Calculated properties

| crystal | symmetry | case | method | remark | Hall carrier density at 295 K from the absolute value of the average Hall coefficient [×10²² cm⁻³] | μH/λ at 295 K (mean free path λ in nm) [cm² V⁻¹ s⁻¹] |
|---|---|---|---|---|---|---|
| cubic lutetium dodecaboride | Fm-3m | r²SCAN geometry | r2SCAN + SOC + Boltzmann transport with a constant mean free path | the same calculation in r2SCAN missed its lab check | 1.34 | 2.53 |
| hexagonal Zr2NiP2 | P6_3/mmc | r²SCAN geometry | HSE06 + Boltzmann transport with a constant mean free path | the same calculation in r2SCAN missed its lab check | 0.385 | 3.77 |
| π-Mg3FeAl9Si5 | - | r²SCAN geometry | r2SCAN + Boltzmann transport with a constant mean free path | this method missed its lab check | 2.72 | 0.770 |
| alpha-Al3Y | - | r²SCAN geometry | HSE06 + Boltzmann transport with a constant mean free path | the same calculation in r2SCAN missed its lab check; so anisotropic that a polycrystal's value can lie far from the mean | 4.50 | 0.777 |
| tetragonal Bi2PdO4 | I4cm | r²SCAN geometry | LAK + Boltzmann transport with a constant mean free path | the same calculation in r2SCAN missed its lab check; it has a gap, or nearly one, in some functional, so may be no metal | 0.340 | 2.06 |
| Lu2MgGe2 | P4/mbm | r2SCAN structure | r2SCAN + Boltzmann transport with a constant mean free path | this method missed its lab check; the bands' parts of the mean Hall coefficient nearly cancel, so unequal scattering could change even its sign | 1.78 | 1.09 |
| tetragonal SrAg2Si2 | I4/mmm | r²SCAN geometry | LAK + Boltzmann transport with a constant mean free path | the same calculation in r2SCAN missed its lab check | 17.0 | 0.238 |
| YPdIn | P-62m | r2SCAN structure | r2SCAN + Boltzmann transport with a constant mean free path | this method missed its lab check; may not be converged; so anisotropic that a polycrystal's value can lie far from the mean | 2.52 | 1.57 |
| orthorhombic Zr3AlN | Cmcm | r2SCAN-relaxed structure, a < c < b | PBEsol + Boltzmann transport with a constant mean free path | the same calculation in r2SCAN missed its lab check; so anisotropic that a polycrystal's value can lie far from the mean | 2.36 | 1.72 |
| orthorhombic molybdenum diphosphide | Cmc2_1 | r2SCAN-relaxed structure, a < c < b | PBEsol + Boltzmann transport with a constant mean free path | the same calculation in r2SCAN missed its lab check; so anisotropic that a polycrystal's value can lie far from the mean | 0.715 | 1.91 |
| Ti3Rh2In3 | P-62m | r2SCAN structure | r2SCAN + SOC + Boltzmann transport with a constant mean free path | the same calculation in r2SCAN missed its lab check; so anisotropic that a polycrystal's value can lie far from the mean | 0.643 | 3.47 |
| cubic cesium | Im-3m | r²SCAN geometry | PBEsol + Boltzmann transport with a constant mean free path | the same calculation in r2SCAN missed its lab check | 0.847 | 2.35 |
| hexagonal Li2Pt | P6/mmm | r²SCAN geometry | r2SCAN + Boltzmann transport with a constant mean free path | this method missed its lab check; the lattice has imaginary phonons at 295 K in one or more functionals; so anisotropic that a polycrystal's value can lie far from the mean | 2.23 | 2.10 |
| tetragonal Ti2Ni2In | P4_2/mnm | r²SCAN geometry | HSE06 + Boltzmann transport with a constant mean free path | the same calculation in r2SCAN missed its lab check; so anisotropic that a polycrystal's value can lie far from the mean | 1.04 | 3.68 |
| Rh3In2S2 shandite | - | r²SCAN geometry | r2SCAN + SOC + Boltzmann transport with a constant mean free path | the same calculation in r2SCAN missed its lab check | 1.21 | 2.53 |
| Chevrel-phase YMo6S8 | R-3 | r2SCAN structure | PBEsol + Boltzmann transport with a constant mean free path | the same calculation in r2SCAN missed its lab check; so anisotropic that a polycrystal's value can lie far from the mean | 0.337 | 3.91 |
| HfOsSi | Ima2 | r2SCAN structure, axes c < a < b | r2SCAN + SOC + Boltzmann transport with a constant mean free path | the same calculation in r2SCAN missed its lab check; so anisotropic that a polycrystal's value can lie far from the mean | 2.38 | 0.772 |
| hexagonal ScIr3B4 | P6_3/m | r²SCAN geometry | PBEsol + Boltzmann transport with a constant mean free path | the same calculation in r2SCAN missed its lab check | 0.272 | 4.32 |
| tetragonal Pd5GaAs | P4/mmm | r²SCAN geometry | HSE06 + Boltzmann transport with a constant mean free path | the same calculation in r2SCAN missed its lab check | 2.98 | 0.536 |
| Heusler Cu2HfAl | Fm-3m | r2SCAN structure | r2SCAN + SOC + Boltzmann transport with a constant mean free path | the same calculation in r2SCAN missed its lab check | 2.78 | 1.90 |
| Bi2Ge3Te6 | R3m | r2SCAN structure | PBEsol + Boltzmann transport with a constant mean free path | the same calculation in r2SCAN missed its lab check; without dispersion, so weakly bound layers or chains may lie too far apart; it has a gap, or nearly one, in some functional, so may be no metal | 0.0574 | 8.10 |
| orthorhombic NbIrSi | Pnma | r2SCAN-relaxed structure, b < a < c | HSE06 + Boltzmann transport with a constant mean free path | the same calculation in r2SCAN missed its lab check | 1.23 | 0.989 |
| orthorhombic BaRu3Sn6 | Cmcm | crystal structure from r2SCAN, cell edges c, a, b in order of increasing length | r2SCAN + Boltzmann transport with a constant mean free path | this method missed its lab check; so anisotropic that a polycrystal's value can lie far from the mean | 0.904 | 1.90 |
| ThCr2Si2-type BaNi2As2 | - | r²SCAN geometry | LAK + Boltzmann transport with a constant mean free path | the same calculation in r2SCAN missed its lab check; so anisotropic that a polycrystal's value can lie far from the mean | 14.5 | 0.366 |